compound	symmetry	case	theory	remark	result
H_i in a-In-Ga-Zn-O (In:Ga:Zn = 4:1:1)	-	simulation cell of 174 atoms, sample ID 6	HSE06 hybrid DFT	a learned potential made the glass; the activation energy is too high, to judge by measurements	Em (long-range, from the deepest site), q = +1 1.74 eV
hydrogenated amorphous silicon nitride (SiN:H) with 20% H (modelled as Si44N62H26)	-	reaction Si-N + CH3OH → Si-OCH3 + H-N of one molecule with one Si-N bond, at one 1.74 Å bond picked as typical, with the attacked Si bonded to 1 H and 3 N, and the leaving N to 3 Si at angles of 111° and 126° to the bond, with the molecule beside it, before it reacts	r2SCAN+rVV10	the glass is a bond-switching model	net atomic charge on the attacked Si (Bader) 3.01 e; AIM charge on the departing nitrogen atom -2.32 e; q_Bader(O of the molecule) -1.22 e; net atomic charge of the transferred H from Bader analysis 0.64 e
polar orthorhombic (Pca21) HfO2 with Si on 6.25% of the cation sites	-	(111) film at -1% biaxial strain, one quasi-random Hf30Si2O64 cell, uniform polarization reversal with oxygen crossing the cation planes, through Pbcm	HSE06 on r2SCAN+rVV10 geometries	-	theoretical energy gap (at the transition state) 5.75 eV
AlAs	F-43m	coherent twin interface on the (111) plane, rotation-type twin, normal tensile strain ε⊥ = 3%, enthalpy at the fixed stress of that strain	HSE06 on r2SCAN geometries	-	−eΔφ across the fault, going toward the cation face (φ = electrostatic potential) 0.019 eV
O-transfer step from adsorbed PFO to the Ir(111) surface, PFO* → PF* + O*	-	-	r2SCAN+rVV10//rev-vdW-DF2	the same calculation in rev-vdW-DF2 missed its lab check	ETS − EIS, with the adsorbed reactant as initial state 1.71 eV
isolated slab with 4 metal-atom layers built from bulk ferroelectric Pca21 ZrO2 in the (100) orientation	-	P ∥ c, 2 H2O(ads) per face, 26 Å² cell	one-shot HSE06 on r2SCAN+rVV10 orbitals and geometries	not checked against measurements	relative energy (references: bulk monoclinic P21/c and free H2O, 0 K) 59.3 meV per cation; polymorph energy of the bulk from which the slab was cut, measured from the monoclinic (P21/c) bulk 62.4 meV per cation
borophosphosilicate glass with three B and two P to 14 Si (modelled as Si28B6P4O75)	-	reaction P-O + NH3 → P-NH2 + H-O of one molecule with one P-O bond, at one 1.58 Å bond picked as typical, with the attacked P bonded to 4 O, and the leaving O to 1 B and 1 P at an angle of 140° to the bond, with the molecule beside it, before it reacts	r2SCAN+rVV10	the glass is a bond-switching model; other bonds change too	P–O distance for the scissile bond (attacked to departing atom) 1.56 angstrom; distance from the molecule-derived N to the attacked P site 2.96 angstrom; d(N_molecule–H_transferred) 1.02 angstrom; leaving O–transferred H separation 3.34 angstrom
fluorinated alpha-Al2O3(0001), 15.3 F/nm²	-	reaction Al(HCOO)* + 2 F* → Al vacancy + AlF2(HCOO)(g) at a top Al atom (originally bonded to 3 O and 3 F), periodic surface cell, 1.37 nm² in area	r2SCAN+rVV10	not checked against measurements	desorption energy (E_des) of the etch product 3.88 eV
gas-phase dissociation SnCl3(OEt) → SnCl2(OEt) + Cl	-	-	ωB97M-V//ωB97X-D3(BJ)	not checked against measurements	bond dissociation energy at 0 K 3.60 eV
beta-Ga2O3	C2/m	C on O's site, on the O site with 3 Ga neighbours at a mean 1.91 Å, net spin 1 μB at charge +3 and 0 μB at charge +2, in a metastable form at charge +3	HSE06 hybrid DFT	it has rearranged away from the named sites; one charge is never the lowest (negative U); the host also self-traps holes; such barriers missed their lab check, and real ones can be far lower	classical hole capture barrier at charge +2 from the configuration coordinate diagram 0.03 eV; activation barrier for capture of a hole at charge +2, Marcus model 0.01 eV
hydroxylated monoclinic HfO2(-111) with 2.3×10¹⁴ cm⁻² terminal and 2.3×10¹⁴ cm⁻² bridging OH groups	-	reaction O-H* + SiMe3(NC4H8) → O-SiMe3* + pyrrolidine (first ligand exchange), slab model with a 1.31 nm² lateral cell	r2SCAN+rVV10	-	ZPE shift of the forward reaction barrier, from the adsorbed state 0.03 eV; ΔE_ZPE of the TS with respect to the separated reactants 0.02 eV; zero-point vibrational energy (ZPVE) correction to the adsorption energy of the reactant before it reacts -0.01 eV; ZPE contribution to the overall reaction energy, with reactants and products both at infinite separation 0.05 eV
Pca2₁ Hf0.5Zr0.5O2 with 6.25% Ce on the cation sites	-	(111) film, εxx = εyy = +2%, single SQS cell (Hf15Zr15Ce2O64)	GGA-PBEsol	not checked against measurements	εr^S (static, mean) 28.3; film k value (static, out-of-plane, fixed strain) 26.8; average high-frequency dielectric constant ε∞ 5.49; long-axis (a) static dielectric constant, strain-clamped 23.7; static dielectric tensor component ε22 at constant strain 31.1; εc at fixed strain (static, polar axis) 30.2
HfCp(NMe2)3 adsorbed on amorphous InGaZnO4 with 6.9 OH per nm²	-	molecular adsorbate, areal density 0.86 nm⁻²	r2SCAN+rVV10	not checked against measurements; one small patch, and a learned potential made the glass; the surface is metastable, as it has a lower form	ΔE_ads (negative means binding) -2.53 eV
Cl_S point defect in a free-standing Cairo-pentagonal PdS2 monolayer	-	-	HSE06 hybrid DFT	a hybrid suits the metal reservoir poorly; not checked against measurements	neutral formation energy from Cl2 gas and α-S 0.74 eV
epitaxial Au strained to the in-plane lattice of Ir(100)	-	coverage of 1 monolayer	r2SCAN+rVV10	-	work function Φ 5.32 eV; d_min(first layer–Ir_sub) 2.87 angstrom; Bader partial charge per atom in the first layer -0.08 e; magnitude of the topmost atomic layer's Hirshfeld magnetic moment per atom (spin only) 0.00 μB; d-band centre of the outermost atomic layer, referenced to the Fermi energy -3.79 eV
diamond cubic Si	Fd-3m	interstitial Y, in its lowest form at each charge	HSE06 hybrid DFT	the spin is unsure	(+2/+1) charge transition level above the VBM at -1.5% hydrostatic volume change 0.585 eV; (+2/+1) charge transition level above the VBM at +1.5% hydrostatic volume change 0.630 eV; (+2/+1) transition level above the valence band maximum under -2% biaxial (001) in-plane strain, for the lowest-energy orientation 0.443 eV; (+2/+1) transition level above the valence band maximum under +2% biaxial (001) in-plane strain, for the lowest-energy orientation 0.497 eV; (+2/+1) charge transition level above the VBM at -1% strain under uniaxial stress along [110], most favorable defect orientation 0.520 eV; (+2/+1) charge transition level above the VBM at +1% strain under uniaxial stress along [110], most favorable defect orientation 0.564 eV